Simulation summary

* In2S3 [Cc]: PBEsol threshold energy for strong absorption (10 per micrometer) 2.725 eV, reflectance at 589 nm 24.79 %, optical constant n at 589 nm 2.974, 589 nm extinction coefficient 0.159, optical constant n at 193 nm 1.965, 193 nm extinction coefficient 1.976; vs experiment: In2S3 (γ, P-3m1): refractive index = 2.84 (300 K, Sb-doped)
* CaS3SrZn [Cmcm]: r²SCAN threshold energy for strong absorption (10 per micrometer) 4.181 eV, reflectance at 589 nm 16.47 %, optical constant n at 589 nm 2.366, 589 nm extinction coefficient 0.000, optical constant n at 193 nm 2.279, 193 nm extinction coefficient 1.658
* Sn4Hg2Se3Te3 [Pm]: r²SCAN threshold energy for strong absorption (10 per micrometer) 1.176 eV, reflectance at 589 nm 49.07 %, optical constant n at 589 nm 3.881, 589 nm extinction coefficient 2.581, optical constant n at 193 nm 1.367, 193 nm extinction coefficient 1.776
* tetragonal perovskite O3SnTi [P4mm]: HSE06 threshold energy for strong absorption (10 per micrometer) 3.659 eV, reflectance at 589 nm 16.66 %, optical constant n at 589 nm 2.379, 589 nm extinction coefficient 0.000, optical constant n at 193 nm 2.579, 193 nm extinction coefficient 0.939
* P4Rh4S3Se [R3]: HSE06 threshold energy for strong absorption (10 per micrometer) 2.620 eV, reflectance at 589 nm 36.96 %, optical constant n at 589 nm 4.101, 589 nm extinction coefficient 0.000, optical constant n at 193 nm 2.067, 193 nm extinction coefficient 2.128
* HfO4Zn2 [Pbam]: HSE06 threshold energy for strong absorption (10 per micrometer) 5.620 eV, reflectance at 589 nm 10.67 %, optical constant n at 589 nm 1.970, 589 nm extinction coefficient 0.000, optical constant n at 193 nm 2.451, 193 nm extinction coefficient 0.272
* ScInW2O8 [P-3m1]: HSE06 threshold energy for strong absorption (10 per micrometer) 5.469 eV, reflectance at 589 nm 9.061 %, optical constant n at 589 nm 1.861, 589 nm extinction coefficient 0.000, optical constant n at 193 nm 2.417, 193 nm extinction coefficient 0.553
* zirconia [Pnma]: mBJ threshold energy for strong absorption (10 per micrometer) 5.621 eV, reflectance at 589 nm 10.89 %, optical constant n at 589 nm 1.985, 589 nm extinction coefficient 0.000, optical constant n at 193 nm 2.557, 193 nm extinction coefficient 1.011; vs experiment: ZrO2 (phase not stated): refractive index = 2.2 (average index)
* AlNOZn [Pca21]: N12-SX threshold energy for strong absorption (10 per micrometer) 4.912 eV, reflectance at 589 nm 10.28 %, optical constant n at 589 nm 1.944, 589 nm extinction coefficient 0.000, optical constant n at 193 nm 2.175, 193 nm extinction coefficient 0.336
* As5P3Zn4 [P1]: PBEsol threshold energy for strong absorption (10 per micrometer) 1.789 eV, reflectance at 589 nm 40.26 %, optical constant n at 589 nm 4.264, 589 nm extinction coefficient 0.918, optical constant n at 193 nm 1.455, 193 nm extinction coefficient 2.606
* Cd2CsO8Ti2Tl3 [P-4]: BEEF-vdW threshold energy for strong absorption (10 per micrometer) 2.908 eV, reflectance at 589 nm 17.00 %, optical constant n at 589 nm 2.403, 589 nm extinction coefficient 0.000, optical constant n at 193 nm 1.949, 193 nm extinction coefficient 1.444
* ScInCrO6 [Fmm2]: evGW0@PBEsol threshold energy for strong absorption (10 per micrometer) 4.867 eV, reflectance at 589 nm 13.57 %, optical constant n at 589 nm 2.167, 589 nm extinction coefficient 0.000, optical constant n at 193 nm 2.397, 193 nm extinction coefficient 0.844
* SrBi2O6 [P-31m]: r²SCAN threshold energy for strong absorption (10 per micrometer) 2.799 eV, reflectance at 589 nm 16.14 %, optical constant n at 589 nm 2.341, 589 nm extinction coefficient 0.067, optical constant n at 193 nm 2.130, 193 nm extinction coefficient 0.591
* SrCaZr2O6 [Pmn21]: DD-r2SCANH threshold energy for strong absorption (10 per micrometer) 6.645 eV, reflectance at 589 nm 10.30 %, optical constant n at 589 nm 1.945, 589 nm extinction coefficient 0.000, optical constant n at 193 nm 2.528, 193 nm extinction coefficient 0.017
* Al2AsIn4P2Sb3 [Pm]: r²SCAN threshold energy for strong absorption (10 per micrometer) 1.971 eV, reflectance at 589 nm 37.83 %, optical constant n at 589 nm 4.083, 589 nm extinction coefficient 0.655, optical constant n at 193 nm 0.998, 193 nm extinction coefficient 2.356
* AgNa3Ra2S8Si2 [P2]: PBEsol threshold energy for strong absorption (10 per micrometer) 3.631 eV, reflectance at 589 nm 18.07 %, optical constant n at 589 nm 2.479, 589 nm extinction coefficient 0.000, optical constant n at 193 nm 2.285, 193 nm extinction coefficient 1.753